First-principles data

We ran DFT-r2SCAN on the tin-fluorine pair (Sn_Ge–F_i) in diamond-cubic germanium (at the measured lattice, charge -1, atom: Sn with 1 F at 2.33 Å and 4 Ge at 2.58 to 2.62 Å, part of the defect) and found that its Bader charge of Sn (ground state) is 0.59 e.
We ran PBEsol on r2SCAN+rVV10 geometries on a short-circuited capacitor of tetragonal P4mm KNbO3(001) with TiC(001) electrodes (17 cation planes thick, ending in KO, rock-salt TiC strained to fit the film, abrupt single-domain model) (remark: the same calculation in r2SCAN+rVV10 missed its lab check; the electrode is strained by up to 8.1%; sensitive to the k-mesh; carriers spilled into the film in r2SCAN+rVV10, so barriers and fields reflect a pinned band edge, not the interface; includes any change in the interface's bonding) and found that its change in the electron barrier on polarization switching (pointing away from the electrode minus toward it) is 0.63 eV.